Calculated properties

Te6O11Br2 [No. 63]; r2SCAN+rVV10; Vzz(Br) -10.3 ×10²¹ V/m²; electric field gradient asymmetry η at the bromine nucleus 0.25; abs(CQ) for Br 76.8 MHz; frequency of the uppermost Br NQR line 38.8 MHz
SrAu2O4 [I41/a]; r²SCAN; Vzz(Sr) 1.82 ×10²¹ V/m²; electric field gradient asymmetry η at the strontium nucleus 0.00; abs(CQ) for Sr 13.5 MHz; frequency of the uppermost Sr NQR line 2.24 MHz; Vzz(O) -14.5 ×10²¹ V/m²; electric field gradient asymmetry η at the oxygen nucleus 0.69
UMoB4 [No. 65]; r²SCAN; Vzz(Mo) 2.61 ×10²¹ V/m²; electric field gradient asymmetry η at the molybdenum nucleus 0.76; abs(CQ) for Mo 1.39 MHz; frequency of the uppermost Mo NQR line 0.383 MHz
Fr3Sb5O9 [P31m]; r2SCAN+rVV10; Vzz(Fr) 5.52 ×10²¹ V/m²; electric field gradient asymmetry η at the francium nucleus 0.38